Simulation summary

- ordered Bi₂Se₀.₅S₂.₅ [C2/m]: r²SCAN+rVV10 shifted to the HSE06 gap refractive index along the b axis at 589 nm 4.55, RI at 589 nm (36° from the c axis) 4.18, index of refraction at 589 nm along a principal axis tilted 20° from a 4.56
- Ca₄BiI₅ [C2/m]: r²SCAN+rVV10 shifted to the HSE06 gap RI at 589 nm (47° from the c axis) 2.32, index of refraction at 589 nm along a principal axis tilted 33° from a 2.34, refractive index along the b axis at 589 nm 2.49
- Sb₃AsSe₆ [P2₁/m]: r²SCAN+rVV10 shifted to the HSE06 gap refractive index along the b axis at 589 nm 4.47, c-axis refractive index at 589 nm 4.04, index of refraction for 589 nm light polarized perpendicular to the bc-plane 4.93
- FeRe₂O₈ (iron(II) perrhenate) [C2/m]: r²SCAN+U+rVV10 shifted to the HSE06 gap RI at 589 nm (37° from the c axis) 2.17, index of refraction at 589 nm along a principal axis tilted 35° from a 2.25, refractive index along the b axis at 589 nm 2.42